| Crystal | Space group | Theory | Calculated minimum vertical band gap [eV] |
|---|---|---|---|
| Li16Ta2N8O | R-3 | HSE06@PBE | 4.638 |